Calculated properties

Crystal; Case; Theory; Remark; Result
O at an interstitial site in amorphous In-Zn oxide (In:Zn = 1:3 at. ratio); at a site where it rests at charge 0 as a peroxide ion, with O bonded to Zn at 2.08 Å, In at 2.27 Å, and O bonded to Zn at 2.02 Å, Zn at 2.02 Å, Zn at 2.05 Å; DD-PBE0; "a learned potential made the glass; not checked against measurements, and a related check on crystals missed; one site in one model; includes a lasting rearrangement of the glass"; "(0/-2) CTL below the CBM 0.92 eV; (0/-2) CTL above the VBM 1.72 eV"
substitutional nitrogen impurity (N_O) in amorphous In-Ga-Zn-O of composition In:Ga:Zn = 1:1:2; on a threefold-coordinated O site with Ga (1.80, 1.88 Å) and Zn (1.96 Å) neighbors in the pristine host; HISS; "a learned potential made the glass; not checked against measurements, and a related check on crystals missed; a single hole may be bound too weakly; one site in one model"; "donor ionization energy (+1/0) 2.16 eV; (0/-1) CTL below the CBM 1.22 eV; (+1/0) CTL above the VBM 1.31 eV; acceptor ionization energy (0/-1) 2.25 eV"
H_i defect in amorphous In-Ga-Zn oxide, cation ratio In:Ga:Zn = 4:2:3; average over sites; HSE06 (relaxed in HSE06); "a learned potential made the glass; not checked against measurements; the RPA puts such levels lower in energy; some of its traps are shallow in r2SCAN, and may ionise in a larger cell"; "(+1/-1) CTL below the CBM -0.74 eV; position of the +1/-1 charge-state transition below the conduction band bottom, once each charge state has taken any downhill hop -0.76 eV"
self-trapped-hole peroxide state (q = +2) in low-density amorphous InGaZnO4 (ρ = 4.75 g/cm³); within a few Å of an O atom contributing to the VBM, initially fourfold coordinated by Zn (2.00, 2.07, 2.18 Å) and In (2.20 Å); r2SCAN meta-GGA; "a learned potential made the glass; not checked against measurements, and a related check on crystals missed; one site in one model; the holes would rather be in the valence band"; "(+2/0) CTL below the CBM 1.89 eV; (+2/0) CTL above the VBM -0.39 eV"
substitutional Ge on the B site next to V_N in suspended monolayer h-BN; -; r2SCAN+rVV10; "the conduction band edge is a weakly bound state; such values missed their lab check"; "(+2/+1) CTL below the CBM 6.77 eV; donor ionization energy (+1/0) 4.85 eV; (0/-1) CTL below the CBM 0.96 eV"
N on O's site in amorphous In-Zn oxide (In:Zn = 1:5); at an O site originally bonded to Zn at 1.90 Å, Zn at 1.91 Å, Zn at 1.92 Å, In at 2.30 Å; r2SCAN meta-GGA; "a learned potential made the glass; not checked against measurements, and a related check on crystals missed; the RPA puts such levels lower in energy; one site in one model; may include the glass's own relaxation"; (+1/-1) CTL below the CBM 0.69 eV
defect of charge +2 consisting of holes self-trapped as a peroxide in an amorphous oxide of indium, gallium and zinc in the atomic ratio 5:1:3; on atoms within a few Å of an O site at the top of the valence band, originally bonded to Zn at 1.95 Å, Zn at 2.05 Å, In at 2.15 Å, In at 2.19 Å; HISS; "a learned potential made the glass; not checked against measurements, and a related check on crystals missed; one site in one model"; "(+2/0) CTL below the CBM 1.89 eV; (+2/0) CTL above the VBM 1.24 eV"
N_O in a-Ga2O3; 3-fold O site, pre-defect bonds to Ga of 1.82/1.87/2.16 Å; HSE06 hybrid DFT; "a learned potential made the glass; not checked against measurements, and a related check on crystals missed; a single hole may be bound too weakly; one site in one model"; "donor ionization energy (+1/0) 1.51 eV; (0/-1) CTL below the CBM 1.78 eV; (+1/0) CTL above the VBM 1.92 eV; acceptor ionization energy (0/-1) 1.66 eV"
N_O defect in a-In-Zn-O (In/Zn = 5/1); 3-fold O site, pre-defect bonds to In of 2.06/2.13/2.24 Å; HISS; "a learned potential made the glass; not checked against measurements, and a related check on crystals missed; a single hole may be bound too weakly; one site in one model"; "(0/-1) CTL below the CBM 0.07 eV; acceptor ionization energy (0/-1) 2.75 eV"
N_O in a-In2O3; O site, d(O–In) = 2.15, 2.17, 2.20, 2.33 Å in the pristine structure; HSE06 hybrid DFT; "a learned potential made the glass; not checked against measurements, and a related check on crystals missed; the RPA puts such levels lower in energy; one site in one model"; (+1/-1) CTL below the CBM 0.56 eV
substitutional nitrogen impurity (N_O) in amorphous In-Ga-Zn-O of composition In:Ga:Zn = 4:1:1; O site, defect-free cell: d(O–Ga) = 1.98 Å, d(O–Zn) = 2.05 Å, d(O–In) = 2.11, 2.21 Å; DD-PBE0; "a learned potential made the glass; not checked against measurements, and a related check on crystals missed; one site in one model; may include the glass's own relaxation; includes a lasting rearrangement of the glass"; "(+1/-1) CTL below the CBM 0.86 eV; (+1/-1) CTL above the VBM 2.18 eV"
F_O defect in a-Ga-Zn-O (Ga/Zn = 1/5); O site, d(O–Zn) = 1.96, 2.00, 2.02, 2.03 Å in the pristine structure; r2SCAN meta-GGA; "a learned potential made the glass; not checked against measurements; one site in one model; the ion has left its site, so it's more like an interstitial near a neutral vacancy; in a larger cell the conduction band may take its electrons"; (+1/-1) CTL below the CBM -0.73 eV
N on O's site in amorphous In-Ga-Zn oxide (In:Ga:Zn = 3:1:1); at an O site originally bonded to Ga at 1.86 Å, Zn at 2.06 Å, In at 2.34 Å, In at 2.48 Å; HSE06 hybrid DFT; "a learned potential made the glass; not checked against measurements, and a related check on crystals missed; the RPA puts such levels lower in energy; one site in one model"; (+1/-1) CTL below the CBM 0.30 eV
intact O2 molecule in the interstitial space of amorphous In–Ga–Zn oxide (In/Ga/Zn = 1/2/1); located by a void, where at net charge 0 it sits as triplet molecular O2, one end forming a 2.37 Å Zn–O bond and the other O free of metal bonds; HISS; "a learned potential made the glass; not checked against measurements, and a related check on crystals missed; one site in one model; includes a lasting rearrangement of the glass"; "(0/-2) CTL below the CBM 1.13 eV; (0/-1) CTL below the CBM 1.10 eV; (-1/-2) CTL below the CBM 1.17 eV"
F on O's site in amorphous In-Ga-Zn oxide (In:Ga:Zn = 3:2:1); at an O site originally bonded to Ga at 1.86 Å, Ga at 1.95 Å, In at 2.15 Å; HISS; "a learned potential made the glass; not checked against measurements; one site in one model; includes a lasting rearrangement of the glass"; (+1/-1) CTL below the CBM -0.70 eV
N_O defect in a-In-Zn-O (In/Zn = 1/2); O site, defect-free cell: d(O–Zn) = 2.00, 2.09 Å, d(O–In) = 2.08, 2.09 Å; DD-PBE0; "a learned potential made the glass; not checked against measurements, and a related check on crystals missed; a single hole may be bound too weakly; one site in one model; may include the glass's own relaxation; includes a lasting rearrangement of the glass"; "donor ionization energy (+1/0) 0.37 eV; (0/-1) CTL below the CBM 0.91 eV; (+1/0) CTL above the VBM 2.41 eV; acceptor ionization energy (0/-1) 1.87 eV"
O at an interstitial site in amorphous Ga-Zn oxide (Ga:Zn = 1:2 at. ratio); peroxo site, q = 0 geometry: d(O–Ga) = 1.90 Å, d(O–Zn) = 2.08 Å, d(O′–Zn) = 1.92 and 1.98 Å; r2SCAN meta-GGA; "a learned potential made the glass; not checked against measurements, and a related check on crystals missed; the RPA puts such levels lower in energy; one site in one model"; (0/-2) CTL below the CBM 0.85 eV
N on O's site in amorphous In-Ga oxide (In:Ga = 1:5); at an O site originally bonded to Ga at 1.80 Å, Ga at 1.85 Å, Ga at 1.95 Å; HISS; "a learned potential made the glass; not checked against measurements, and a related check on crystals missed; one site in one model"; "(+1/-1) CTL below the CBM 1.86 eV; (+1/-1) CTL above the VBM 2.36 eV"
O at an interstitial site in amorphous In-Ga oxide (In:Ga = 1:1 at. ratio); at a site where it rests at charge 0 as a peroxide ion, with O bonded to In at 2.19 Å, In at 2.24 Å, Ga at 2.33 Å, and O bonded to Ga at 1.87 Å, In at 2.36 Å; HISS; "a learned potential made the glass; not checked against measurements, and a related check on crystals missed; one site in one model"; "(0/-2) CTL below the CBM 1.23 eV; (0/-2) CTL above the VBM 2.27 eV"
an interstitial O2 molecule in amorphous In-Ga-Zn oxide (In:Ga:Zn = 1:3:6); at a site beside a void where it rests at charge 0 as a triplet O2 molecule, with O bonded to no metal, and O bonded to no metal; DD-PBE0; "a learned potential made the glass; not checked against measurements, and a related check on crystals missed; one site in one model; includes a lasting rearrangement of the glass"; "(0/-2) CTL below the CBM 1.26 eV; (0/-1) CTL below the CBM 1.34 eV; (-1/-2) CTL below the CBM 1.17 eV"
substitutional fluorine impurity (F_O) in amorphous In-Ga-Zn-O of composition In:Ga:Zn = 1:1:4; average over sites; HSE06 hybrid DFT; "a learned potential made the glass; not checked against measurements; some of its traps are shallow in r2SCAN, and may ionise in a larger cell"; (+1/-1) CTL below the CBM -0.74 eV
oxygen vacancy in amorphous In–Ga–Zn–O (In:Ga:Zn = 1:3:2); model 2 (168 atoms/cell); HISS; "a learned potential made the glass; not checked against measurements; corrected for the glass's own relaxation"; E_c − E(+2/0), lowest-energy site for each charge state 0.24 eV
an interstitial O2 molecule in amorphous In-Ga oxide (In:Ga = 1:2); at a site beside a void where it rests at charge 0 as a triplet O2 molecule, with O bonded to no metal, and O bonded to no metal; DD-PBE0; "a learned potential made the glass; not checked against measurements, and a related check on crystals missed; one site in one model"; (0/-1) CTL below the CBM 0.94 eV
substitutional nitrogen impurity (N_O) in amorphous In-Ga-Zn-O of composition In:Ga:Zn = 5:1:6; average over sites; HSE06 hybrid DFT; "a learned potential made the glass; not checked against measurements, and a related check on crystals missed; a single hole may be bound too weakly"; "donor ionization energy (+1/0) 0.47 eV; (0/-1) CTL below the CBM 0.51 eV; (+1/0) CTL above the VBM 1.68 eV; acceptor ionization energy (0/-1) 1.64 eV"